DFT results

1. WMoSe4, sheet: PBE (remark: without LO-TO splitting) top optical phonon 331 cm⁻¹
2. Hf2TiTaN4 (space group P2/m, monoclinic), with the lattice vectors of Hf2TiVN4: PBEsol density of states within about 0.2 eV of the Fermi level 0.370 states/eV per atom